Q: What does PET-MAD-S 1.6 (machine-learned potential) give for CdZn2S2Te (Imm2)?
A: The bulk modulus K is 59 GPa.